Computed values

[HSE06@PBE] SnSiO4 in Cmmm, (010) surface, 13.0 Å film: theoretical band gap = 3.04 eV
[DFT (PBEsol)] NaLiNb4O10 in C2/m (remark: doubtful: the cell and its end members may not have kept one structure): energy of mixing from NaNb2O5 and LiNb2O5 in the Cmmm structure = 0.072 meV/atom
[MACE-MPA-0 (machine-learned potential)] Mg2GeSiO6 in R3, neutral missing germanium atom, 40-site supercell, all Δμ = 0 relative to the elemental phases: defect formation energy = 10.57 eV
[AM05] Zn2NiPd in Pmmm, gold substituting for palladium, substitution level 1/8: density of states within about 0.4 eV of the Fermi level = 0.332 states/eV per atom